Calculated properties

PbSnSTe (space group R3m), (112̄0) slab, 6.5 Å thick film by DFT (LDA) -> theoretical smallest direct gap 0.488 eV
K₄HfCS₆ (space group Imm2), (010) slab, 11.3 Å thick film by DFT-r2SCAN -> theoretical smallest direct gap 2.120 eV